DFT results

Formula  Symmetry  System  Functional  Remark  Result
tetragonal barium titanium oxide  P4mm, no. 99  -1.5% biaxial strain in the (100) plane  rigid-ion Morse (force field)  doubtful  strain energy 3.938 meV per atom; mean biaxial stress (tension positive) -3.368 GPa
HfO8TiZr2  Cm, no. 8  +1.5% biaxial strain in the (010) plane  DFT (PBEsol)  -  strain energy 5.600 meV per atom; mean biaxial stress (tension positive) 4.544 GPa
MoO9Se2  Cmmm, no. 65  -  rSCAN  doubtful  mean density of states in a window of roughly ±0.4 eV centred on E_F 0.216 states/eV per atom
Ni5Ge3  C2/c  +1% uniaxial strain along [001]  DFT (PBEsol)  -  mean density of states in a window of roughly ±0.4 eV centred on E_F 0.528 states/eV per atom; strain energy 0.624 meV per atom; uniaxial stress (+ tensile, − compressive) 1.699 GPa
GeSc2Se2Te2  I-4m2, no. 119  +2% uniaxial strain along [100]  PET-OMAD-S (machine-learned potential)  -  volume 26.0 A^3/atom
ordered Ta0.5Nb0.5Co3  Fm-3m, no. 225  -  revTPSS  -  volume 11.7 A^3/atom
CdCuO2  P3m1, no. 156  +2.4% uniaxial strain along [0001]  DFT (PBEsol)  doubtful  mean density of states in a window of roughly ±0.2 eV centred on E_F 0.651 states/eV per atom; maximum site-projected spin moment 0.452 μB
BaBrI  F-43m, no. 216  on the lattice of BaClI  PET-MAD-S 1.6 (machine-learned potential)  without LO-TO splitting  highest Γ-point phonon frequency 104 cm^-1